DFT results

## GaAs, thin (110)-oriented layer, about 10 Å thick
rev-vdW-DF2 results
ionization energy: 5.08 eV